Simulation summary

Q: What does ωB97M-V/SMD//B3LYP-D4 give for the hydrolytic cleavage of the Ge–Cl bond in Ge(OH)₃-Cl in liquid water (3 further explicit waters, in pure water, associative path) (remark: this method missed its lab check)?
A: The electronic energy of the product complex relative to the isolated reactants is -42.9 kJ mol⁻¹.

Task: estimate the ωB97M-V/SMD//B3LYP-D4 result for the aqueous cleavage of the Si-N bond of Si(OSiH3)2(NH2)-NHSiH3 (a cluster model of silicon oxynitride) by water (3 further explicit waters, in pure water, associative path) (remark: this method missed its lab check).
Answer: electronic energy of the product complex relative to the isolated reactants -100.1 kJ mol⁻¹